First-principles data

Calculations on Ba$_{2}$AlNbO$_{6}$ (barium aluminum niobate) (#225) with r2SCAN with HSE06 band edges (remark: only lower bounds) yield a p-type pinning level above the valence band edge of 1.74 eV and an n-type Fermi-level limit below the conduction band edge of 0.30 eV.

With r²SCAN, we obtain for Y$_{2}$Pt$_{2}$Ga$_{3}$ (#12) a principal component of the electric field gradient at the platinum site of 7.97 ×10²¹ V/m² and an EFG asymmetry parameter η at the Pt site of 0.51.

With HSE, we obtain for substitutional copper on the silicon site in amorphous silicon-oxygen (33.3 at.% Si and 66.7 at.% O) (⟨…⟩ over sites) (remark: this method missed its lab check; a learned potential made the glass; HSE06 spreads holes too much in silica) an unrelaxed charge transition level from E$_{VBM}$, -2 → -1 in the -2 geometry of 3.64 eV and an energy separation from the vertical -2 → -1 level up to the conduction band edge of 3.85 eV.

With r²SCAN, we obtain for CaAu$_{2}$Ga$_{5}$ (#12) an Au quadrupolar coupling constant C$_{Q}$ (absolute value) of 154 MHz and a highest NQR transition frequency for Au of 78.9 MHz.

Calculations on substitutional chlorine on the oxygen site in Ba$_{5}$Bi$_{2}$O$_{10}$ (#9) (4a site (0.45, 0.42, 0.37), in equilibrium with the host's decomposition products) with r2SCAN with HSE06 band edges (remark: further charges may be stable) yield a charge-state +1 formation energy (E$_{F}$ at the VB maximum) of -1.63 eV.

With r²SCAN, we obtain for Nb$_{4}$Cr$_{2}$Ga$_{3}$C$_{3}$ (#15) an E_above_hull of 65 meV atom⁻¹.

With r2SCAN+rVV10 shifted to the HSE06 gap, we obtain for C$_{11}$H$_{8}$N$_{2}$ (#2) a reciprocal dispersive power of 7.7.

With r²SCAN, we obtain for Ba$_{4}$IrGa (#15) a principal component of the electric field gradient at the iridium site of -13.9 ×10²¹ V/m², an EFG asymmetry parameter η at the Ir site of 0.22, an Ir quadrupolar coupling constant C$_{Q}$ (absolute value) of 274 MHz, a highest NQR transition frequency for Ir of 138 MHz and an EFG asymmetry parameter η at the Ga site of 0.01.

Calculations on CdIn$_{4}$As$_{4}$Se (#160) with r2SCAN+rVV10 yield an rms atomic displacement of cadmium per Cartesian direction at 298 K of 0.142 Å, an rms atomic displacement of indium per Cartesian direction at 298 K of 0.119 Å, an rms atomic displacement of arsenic per Cartesian direction at 298 K of 0.112 Å and an rms atomic displacement of selenium per Cartesian direction at 298 K of 0.122 Å.

Calculations on YNiSb (#216) (r²SCAN-relaxed geometry) with G₀W₀@r2SCAN, plus r2SCAN's shift by spin-orbit coupling yield a calculated VBM–CBM gap of 0.53 eV.

With r2SCAN with spin–orbit coupling, we obtain for VMnNiPt (#47) a local orbital moment on Ni for spin quantisation along the a axis of 0.012 Bohr magnetons.

With r2SCAN+rVV10 with HSE06 band edges, we obtain for substitutional manganese on the magnesium site in Mg$_{2}$TeS (#156) (Wyckoff 1b, x = 1/3, y = 2/3, z = 0.44, at the chemical potential limit most favourable to the defect) an E$_{form}$ (E$_{F}$ at midgap) of 0.05 eV.